DFT results

## CaCoP₂O₇ (space group P-1)
r2SCAN+U results
AFM ordering temperature (TN): 4.4 K
mean-field estimate of the ordering temperature: 6.6 K
Curie-Weiss temperature θCW: -3.9 K
magnon bandwidth W: 1.4 meV
maximum magnon propagation speed: 0.63 km s⁻¹
slowest spin-wave velocity vsw: 0.24 km s⁻¹